First-principles data

Q: What does PBEsol give for SrBiSe3 [C2/m, #12]?
A: The hole effective mass mh* harmonically averaged over directions is 0.282 m0, the Hill-averaged shear modulus GH is 12.20 GPa, the Young's modulus (Voigt–Reuss–Hill average) is 32.37 GPa, the Poisson's ratio (Hill) is 0.327 and the isotropic aggregate VP is 2.906 km s⁻¹.

Task: estimate the OFR2 result for ZnAlBiTe [R3m, #160].
Answer: hole effective mass mh* harmonically averaged over directions 0.089 m0